First-principles data

With PBE, we obtain for a (001) slab of HgNa (thickness ≈ 8 Å, Ga substituted for the outermost Hg) a mean distance to the nearest neighbour of 2.945 Å, a height between the outermost atoms of 5.694 Å and a distance from a replaced site to the nearest atom of the rest of the film of 2.942 Å.
With LDA, we obtain for InTlLi5(11-20) surface in No. 160 (film thickness 9.1 Å) a mean distance to the nearest neighbour of 2.699 Å, a distance between the film's outermost nuclei of 7.457 Å and a shortest distance between two atoms of 2.554 Å.
With PBE, we obtain for the (11-20) surface of AgCuCl2 in P3m1 (3.9 Å film) a mean distance to the nearest neighbour of 2.279 Å, a distance between the film's outermost nuclei of 2.652 Å and a shortest distance between two atoms of 2.204 Å.
Calculations on Zr2HfN3(10-10) surface in No. 164 (film thickness 11.1 Å) with PBEsol yield a mean distance to the nearest neighbour of 2.164 Å, a distance between the film's outermost nuclei of 9.809 Å and a shortest distance between two atoms of 2.017 Å.
Calculations on Al2CuAu(100) surface in No. 11 (film thickness 12.4 Å) with PBEsol yield a mean distance to the nearest neighbour of 2.502 Å, a distance between the film's outermost nuclei of 10.80 Å and a shortest distance between two atoms of 2.438 Å.
With PBEsol, we obtain for W3Nb(010) surface in No. 65 (film thickness 6.7 Å) a mean distance to the nearest neighbour of 2.707 Å, a distance between the film's outermost nuclei of 4.636 Å and a shortest distance between two atoms of 2.672 Å.
Calculations on the (11-20) surface of PbSnSe2 in R-3m (4.3 Å film) with PBEsol yield a mean distance to the nearest neighbour of 2.754 Å, a distance between the film's outermost nuclei of 2.032 Å and a shortest distance between two atoms of 2.730 Å.
With PBEsol, we obtain for the (001) surface of YNbO4 in P2/c (10.5 Å film) a mean distance to the nearest neighbour of 1.941 Å, a distance between the film's outermost nuclei of 9.873 Å and a shortest distance between two atoms of 1.831 Å.